According to DFT (PBEsol), the (110) tetragonal Mg₃ScNi₄ surface (P4/mmm, #123) (8.7 Å thin film) has a work function of 3.90 eV.

According to DFT (PBEsol), the (010) monoclinic Ba₃IrO₆ surface (C2/m, #12) (12.0 Å thin film) (remark: not the ground state) has a work function of 3.62 eV.

According to r2SCAN+rVV10, the (110) surface of La4PdAg3 (P4/mmm) (7.9 Å film) has a work function of 2.99 eV.

At the BLYP level, the (010) monoclinic Pb₅CdSe₆ surface (C2/m, #12) (6.4 Å thin film) shows a work function of 4.18 eV.

At the vdW-DF-C09 level, the (110) cubic TiMnFeCo surface (F4̄3m, #216) (4.0 Å thin film) (remark: doubtful) shows a work function of 4.12 eV.

According to hybrid DFT (HSE06), the (11-20) surface of NbTi2SiC4 (P3m1) (4.9 Å film) has a work function of 3.81 eV.

At the optB86b-vdW level, the (0001) surface of MgGa2 (P63/mmc) (6.8 Å film) (remark: doubtful: the cells may differ in a second way, such as a distortion that only some of them made, so their differences needn't come from the stated change) shows a work function of 3.86 eV.

According to hybrid DFT (HSE06), a (112̄0) surface slab of TiTaZnC (film thickness ~9 Å, plane indexed on the ordered lattice) has a work function of 3.16 eV.

At the DFT (r2SCAN) level, the (010) orthorhombic Ta₃V₂Mo₃ surface (Immm, #71) (6.7 Å thin film) shows a work function of 4.81 eV.

According to DFT (PBEsol), the (112̄0) trigonal Ni₂AgIn₂ surface (P3m1, #156) (8.6 Å thin film) has a work function of 4.45 eV.

At the DFT (PBEsol) level, the (100) surface of CaCoSi (P4/nmm) (13.5 Å film) shows a work function of 3.42 eV.

According to DFT (LDA), a two-dimensional crystal of orthorhombic CoSeBr (Pmmn, #59) (1 ML) has a work function of 5.90 eV.

At the r2SCAN+SOC level, the (101̄0) hexagonal Sc₃PtGa₅ surface (P6̄2m, #189) (11.4 Å thin film) shows a work function of 3.80 eV.

According to DFT (r2SCAN), the (001) surface of Ni6Cu5Al (Immm) (10.7 Å film) has a work function of 4.80 eV.

At the hybrid DFT (HSE06) level, the (101̄0) hexagonal Ti₂Al surface (P6₃/mmc, #194) (3.9 Å thin film) shows a work function of 4.01 eV.

At the DFT (r2SCAN) level, the (100) CuAl2-type dichromium boride surface (7.6 Å thin film) (remark: doubtful) shows a work function of 3.76 eV. As measured, Cr2B (phase not stated) has a work function of 2.58 eV (298 K).

At the DFT (PBEsol) level, the (100) orthorhombic Ba₃Ge₄ surface (Immm, #71) (10.6 Å thin film) shows a work function of 2.69 eV.

At the HSE12s level, the (110) cubic NbMo₃ surface (Fm3̄m, #225) (4.5 Å thin film) shows a work function of 4.34 eV.

According to DFT (PBEsol), the (10-10) surface of MgIn2 (P-62m) (4.8 Å film) has a work function of 3.84 eV.

At the DFT (PBEsol) level, the (001) tetragonal Ta₂Pd surface (P4/nmm, #129) (9.3 Å thin film) shows a work function of 4.31 eV.

According to hybrid DFT (HSE06), the (100) tetragonal Cu₈P surface (I4/mmm, #139) (3.8 Å thin film) (remark: doubtful) has a work function of 3.91 eV.

According to r2SCAN+rVV10, the (100) tetragonal ScNi₂P₂ surface (I4/mmm, #139) (5.6 Å thin film) has a work function of 4.42 eV.

At the hybrid DFT (HSE06) level, substitutional arsenic on the tellurium site (AsTe) (site 2 of 3) in a sheet of Mo₂STe₃ (1 of 18 replaced) (remark: doubtful) shows a work function of 5.39 eV.

According to DFT (r2SCAN), the (112̄0) surface of rhombohedral CrB₂ (chromium diboride) (R3̄m, #166) (5.8 Å thin film) (remark: doubtful) has a work function of 5.15 eV. Experiment gives CrB2 (P6/mmm) a work function of 3.18 eV (extrapolated to 0 K from linear high-temperature dependence).